Calculated properties

At the r²SCAN level, Ba3CaIr2O9 in P63/mmc shows a calculated density of 7.42 g/cm3, a ΔE vs. competing phases of 8 meV atom⁻¹, a cohesion energy of 5.40 eV per atom and a density of states at the Fermi level of 0.22 per eV per atom.